{"compound": "Zn2Pt5Hf", "space_group": "I4/mmm", "method": "r2SCAN", "spectral reflectance R(λ) at 450 nm [%]": 59, "spectral reflectance R(λ) at 550 nm [%]": 52, "spectral reflectance R(λ) at 633 nm [%]": 50, "spectral reflectance R(λ) at 650 nm [%]": 50}
{"compound": "MnRh4Al3", "space_group": "I4/mmm", "method": "r2SCAN", "spectral reflectance R(λ) at 450 nm [%]": 45, "spectral reflectance R(λ) at 550 nm [%]": 48, "spectral reflectance R(λ) at 633 nm [%]": 50, "spectral reflectance R(λ) at 650 nm [%]": 50}
{"compound": "SnTiSe2", "space_group": "P63/mmc", "method": "r2SCAN", "spectral reflectance R(λ) at 450 nm [%]": 34, "spectral reflectance R(λ) at 550 nm [%]": 52, "spectral reflectance R(λ) at 633 nm [%]": 50, "spectral reflectance R(λ) at 650 nm [%]": 49}
{"compound": "SrRh6Sn3Si", "space_group": "P-6m2", "method": "r2SCAN", "spectral reflectance R(λ) at 450 nm [%]": 51, "spectral reflectance R(λ) at 550 nm [%]": 54, "spectral reflectance R(λ) at 633 nm [%]": 56, "spectral reflectance R(λ) at 650 nm [%]": 56}
{"compound": "Ti4MoGa3", "space_group": "I4/mmm", "method": "r2SCAN", "spectral reflectance R(λ) at 450 nm [%]": 54, "spectral reflectance R(λ) at 550 nm [%]": 53, "spectral reflectance R(λ) at 633 nm [%]": 57, "spectral reflectance R(λ) at 650 nm [%]": 57}
{"compound": "Li4EuN2", "space_group": "I41/amd", "method": "r2SCAN", "spectral reflectance R(λ) at 450 nm [%]": 22, "spectral reflectance R(λ) at 550 nm [%]": 17, "spectral reflectance R(λ) at 633 nm [%]": 19, "spectral reflectance R(λ) at 650 nm [%]": 18}
{"compound": "In2Au9La3", "space_group": "Immm", "method": "r2SCAN", "spectral reflectance R(λ) at 450 nm [%]": 46, "spectral reflectance R(λ) at 550 nm [%]": 61, "spectral reflectance R(λ) at 633 nm [%]": 64, "spectral reflectance R(λ) at 650 nm [%]": 65}
{"compound": "SnGaRh2Ca", "space_group": "P4/nmm", "method": "r2SCAN", "spectral reflectance R(λ) at 450 nm [%]": 52, "spectral reflectance R(λ) at 550 nm [%]": 57, "spectral reflectance R(λ) at 633 nm [%]": 58, "spectral reflectance R(λ) at 650 nm [%]": 58}
{"compound": "Sc6Ru2Bi", "space_group": "Immm", "method": "r2SCAN", "spectral reflectance R(λ) at 450 nm [%]": 48, "spectral reflectance R(λ) at 550 nm [%]": 50, "spectral reflectance R(λ) at 633 nm [%]": 52, "spectral reflectance R(λ) at 650 nm [%]": 52}
{"compound": "YPd2Ge", "space_group": "Pnma", "method": "r2SCAN", "spectral reflectance R(λ) at 450 nm [%]": 45, "spectral reflectance R(λ) at 550 nm [%]": 53, "spectral reflectance R(λ) at 633 nm [%]": 54, "spectral reflectance R(λ) at 650 nm [%]": 54}
{"compound": "Ho7Co6Sn23", "space_group": "P-3m1", "method": "r2SCAN", "spectral reflectance R(λ) at 450 nm [%]": 58, "spectral reflectance R(λ) at 550 nm [%]": 59, "spectral reflectance R(λ) at 633 nm [%]": 60, "spectral reflectance R(λ) at 650 nm [%]": 60}
{"compound": "GaPdRuMn", "space_group": "F-43m", "method": "r2SCAN", "spectral reflectance R(λ) at 450 nm [%]": 49, "spectral reflectance R(λ) at 550 nm [%]": 51, "spectral reflectance R(λ) at 633 nm [%]": 48, "spectral reflectance R(λ) at 650 nm [%]": 47}